Task: estimate the PBEsol ΔSCF on r2SCAN+rVV10 geometries result for a surface Ga atom (bonded to 3 N, and to Cl of the adsorbate; level with the adsorbate-free surface's top heavy atom) beside reacted HCl (split into Cl (on Ga) and H (on N)) on bare, unpassivated (10-10) GaN (at a coverage of 1.01/nm²) (remark: its lab check passed, but had no case like this; its calibration, in a metal, may not carry over; other products may be lower).
Answer: Ga 2p3/2 BE (vs. E<sub>vac</sub> of the adsorbate-free surface, one-point calibration to experiment) 1122.03 eV

Task: estimate the r2SCAN ΔSCF on r2SCAN+rVV10 geometries result for a surface Ga atom (bonded to 3 As, and to C of the adsorbate; 0.5 Å below the adsorbate-free surface's top heavy atom) beside intact adsorbed CO on bare, unpassivated (110) GaAs (at a coverage of 0.74/nm²) (remark: its lab check passed, but had no case like this; its calibration, in a metal, may not carry over).
Answer: Ga 2p3/2 BE (vs. E<sub>vac</sub> of the adsorbate-free surface, one-point calibration to experiment) 1122.13 eV